Task: estimate the RPBE result for sulfur diffusing interstitially in hexagonal Co (space group P63/mmc) (ferromagnetic, transition state governing diffusion parallel to (001) (highest saddle), S bonded to 6 Co, relaxed Co host).
Answer: shortest sulfur-cobalt distance 1.95 Å, distance from S to the nearest ideal Co lattice site (vacant) 1.03 Å and jump length λ of the sulfur atom 1.69 Å